Simulation summary

Compound & Space group & Functional & Near-Fermi-level density of states (DOS, window half-width ≈ 0.2 eV) [states/eV per atom] \\
\hline
BaSr4Ca & P4/mmm & BEEF-vdW & 1.334 \\